First-principles data

HfZrW₂C₄ (C2/m), (010) slab, 6.3 Å thin film / HSE12s / WF: 3.70 eV
Ni5Si (Cmmm), (010) surface, 5.1 Å film / LDA+SOC / WF: 5.28 eV
ScMnSi (P4/nmm), (100) slab, 5.6 Å thin film / HSE (remark: doubtful) / WF: 3.76 eV
HfZrMoZn (F-43m), (110) surface, 7.0 Å film / r2SCAN+SOC / WF: 4.32 eV
Zr₂Rh₂Ag (P4/mbm), (100) slab, 3.7 Å thin film / WC / WF: 3.97 eV
V₃W₃N₄ (P4mm), (110) slab, 8.2 Å thin film / HSE / WF: 3.48 eV
Ti₂Ni, (101) film, ~14 Å thick ({310} of the parent cubic lattice), outermost Ti replaced by Nb / vdW-DF3-opt2 / WF: 3.87 eV
TiRh5 (Cmmm), (100) surface, 7.6 Å film / HSE / WF: 4.71 eV
YCuP (I41md), (110) surface, 6.9 Å film / WC / WF: 3.41 eV
CoAu5, (101) film, about 11 Å thick ({331} on the underlying cubic axes), with Zn for the outermost Au / r²SCAN / WF: 4.56 eV
Hf2TaSSe5, Bi substituting for Ta in a sheet, 1 in 5 / HSE12s / WF: 5.03 eV
Ta₅Pd (Cmmm), (100) slab, 9.2 Å thin film / WC / WF: 4.61 eV
Rh2Co3Ni (P3m1), (11-20) surface, 3.9 Å film / PBEsol+SOC / WF: 4.61 eV
AlB2-type ScZn₂, (112̄0) slab, 8.6 Å thin film / r²SCAN / WF: 4.30 eV
ZrIrCu (Cmcm), (100) surface, 8.4 Å film / GGA-PBEsol / WF: 4.50 eV
Hf₄TiC₅, (100) film, ~7 Å thick ({310} of the parent cubic lattice), outermost C replaced by B / SOGGA / WF: 3.86 eV